GGA-PBE run on Rb2HfI6 in Fm-3m finished: crystal density = 4.464 g/cm^3, mean distance to the closest neighbouring atom = 3.152 Å, unit cell dimension a = 11.82 Å, ⟨d_NN⟩ for I = 2.857 Å
GGA-PBE run on Li3Zn2SbO6 in C2/m, neutral vacant lithium site (site 1 of 2), relative to the pure elements, supercell of 36 atoms finished: defect formation energy = 4.29 eV